the gas-phase oxidative addition Ni(CO)3 + SiHCl3 → NiH(SiCl3)(CO)3 was studied in r2SCAN-D4//ωB97X-D3(BJ) (remark: the same calculation in ωB97M-V missed its lab check on transition metals' reaction enthalpies; the bond is only partly broken in the product), where its ΔH$_{rxn}$ at 298 K equals -39.0 kJ/mol.
the gas-phase formation of WHCl$_{5}$ and GeH$_{3}$Cl from WCl$_{6}$ and GeH$_{4}$ via ligand exchange was studied in PBE0-D3(BJ)//ωB97X-D3(BJ) (remark: not checked against measurements), where its ΔH$_{rxn}$ at 298 K equals 18.0 kJ/mol.